DFT results

monoclinic HfO$_2$ (space group P2$_1$/c, No. 14), Zr$_{\mathrm{Hf}}$, in its lowest form at each charge
functional: DFT (r2SCAN)
remark: one charge would lose its carrier to a band; not checked against measurements
trap level E$_t$ − E$_v$ (0/1−): 4.71 eV
linear pressure coefficient of ε(0/-1) − E$_{VBM}$: 19 meV/GPa
rate of change with pressure of E$_C$ − E$_T$ for the (0/-1) level: -14 meV/GPa